Calculated properties

## PtSSe, 2D sheet
DFT (LDA) results
remark: doubtful: it includes the strain energy of another functional's geometry
energy of formation: -0.37 eV/atom

## NbW2CrAs2 [P4mm]
PET-OMat-S (machine-learned potential) results
energy of formation: -0.03 eV/atom

## NiTa2 [#225]
revTPSS results
remark: doubtful: it includes the strain energy of another functional's geometry
energy of formation: 0.42 eV/atom

## Hf3Zr3AlSn [#148], m/n superlattice, m = 2, n = 2
DFT-r2SCAN results
energy of formation: -0.26 eV/atom

## HfZr2MoC4 [Cm]
DFT-r2SCAN results
energy of formation: -0.37 eV/atom

## Ga2ScAlAs4 [#6], m/n superlattice, m = 1, n = 1
DFT-PBE results
energy of formation: -0.46 eV/atom

## SrCaNCl [#160]
DFT-PBE results
energy of formation: -1.49 eV/atom

## ordered Hf0.5Ti0.5Si [#11]
DFT-PBE results
remark: doubtful: it includes the strain energy of another functional's geometry
energy of formation: -0.78 eV/atom

## HCdOBr [#186]
SevenNet-l3i5 (machine-learned potential) results
energy of formation: -1.01 eV/atom

## ZrSnS3Te [#4], m/n superlattice, m = 4, n = 4
DFT-PBEsol results
energy of formation: -0.61 eV/atom

## MnFeCo2Ni2 [P4mm], 1 + 1 superlattice
DFT-PBEsol results
remark: doubtful
energy of formation: 0.03 eV/atom

## Zr4C2SeS [#187], m/n superlattice, m = 1, n = 1
DFT (LDA) results
energy of formation: -1.48 eV/atom

## TaVCo6 [#65], m/n superlattice, m = 1, n = 1
MACE-MPA-0 (machine-learned potential) results
energy of formation: -0.11 eV/atom

## Sc2InGaAl2N6 [#99], m/n superlattice, m = 1, n = 1
DFT-PBE results
remark: doubtful: it includes the strain energy of another functional's geometry
energy of formation: -0.86 eV/atom

## La6LuSc [Pmm2], 1 + 1 superlattice
DFT-r2SCAN results
energy of formation: 0.05 eV/atom

## SnPbGe2P2As2 [#8], m/n superlattice, m = 1, n = 1
r2SCAN+SOC results
remark: doubtful: it includes the strain energy of another functional's geometry
energy of formation: 0.09 eV/atom

## PdPtGeSi [#6], m/n superlattice, m = 1, n = 1
vdW-DF-cx results
remark: doubtful: it includes the strain energy of another functional's geometry
energy of formation: -0.55 eV/atom

## SnSb2Te4, 2D sheet
DFT-PBE results
remark: doubtful: it includes the strain energy of another functional's geometry
energy of formation: -0.16 eV/atom

## AlInGa2SbAs3 [#160], m/n superlattice, m = 1, n = 1
DFT-r2SCAN results
energy of formation: -0.35 eV/atom

## ordered Mo0.5W0.5B4 [#59], m/n superlattice, m = 2, n = 2
DFT-PBEsol results
energy of formation: -0.19 eV/atom

## ordered AlAs0.5P0.5 [#160], m/n superlattice, m = 1, n = 1
DFT (LDA) results
energy of formation: -0.55 eV/atom

## BaSrNbTiO6 [#123], m/n superlattice, m = 2, n = 2
SevenNet-0 (machine-learned potential) results
energy of formation: -2.98 eV/atom

## PdPtSi2 [#11], m/n superlattice, m = 1, n = 1
PET-MAD-S 1.6 (machine-learned potential) results
energy of formation: -0.62 eV/atom

## Ga3AlP2As2 [#8]
rSCAN results
remark: doubtful: it includes the strain energy of another functional's geometry
energy of formation: -0.53 eV/atom